Simulation summary

## SrNiAl2 (Cmcm, #63)
GGA-PBEsol results
mean density of states in a window of roughly ±0.2 eV centred on E_F: 0.500 states/eV per atom
Hill shear modulus: 40.04 GPa
modulus of elasticity (Hill average): 97.98 GPa
VRH Poisson's ratio: 0.223
v_L (polycrystal): 5.230 km/s
v_t (polycrystal): 3.121 km/s

## Hf2Zr3N4 (P-3m1, #164), (10-11) face, d_slab = 5.4 Å
DFT-LDA results
mean density of states in a window of roughly ±0.2 eV centred on E_F: 0.604 states/eV per atom

## Pt2AgB (P21/m), (110) surface, 12.5 Å film
GGA-PBEsol results
mean density of states in a window of roughly ±0.2 eV centred on E_F: 0.308 states/eV per atom

## Sc3HfSn2C2 (P3m1), (11-20) surface, 8.3 Å film
r2SCAN+SOC results
mean density of states in a window of roughly ±0.2 eV centred on E_F: 0.370 states/eV per atom